Computed values

LDA gives Al$_2$TaTi in C2/m a Debye temperature from elastic constants of 414.9 K.
LDA gives N$_2$NbZr in P-6m2 (+3.6% axial strain along [11-20] at fixed cross-section) a density of states within about 0.2 eV of the Fermi energy of 0.440 states/eV per atom and a Fermi velocity averaged over the Fermi surface of 4.047 10⁵ m/s.